Q: What does HSE06 give for the Ti-N pair (Ti<sub>Si</sub>–N<sub>i</sub>) in 4H-silicon carbide (energetically preferred configuration in each charge state) (remark: the spin is unsure; a charge isn't stable at this strain; not checked against measurements)?
A: The E<sub>form</sub>(ε<sub>biax</sub> = +2%) − E<sub>form</sub>(ε<sub>biax</sub> = 0), (001) plane, q = +1, E<sub>F</sub> = E<sub>V</sub> is -322 meV.